DFT results

With rev-vdW-DF2, we obtain for the SiH2CH3 adsorbate on Cu(111) a minimum adsorbate–surface Si–Cu distance of 2.30 Å, a minimum adsorbate–surface H–Cu distance of 1.80 Å, a C-H bond length of the adsorbed species of 1.10 Å, a C-Si bond length of the adsorbed species of 1.88 Å and a d_max(Si-H) within the adsorbate of 1.58 Å.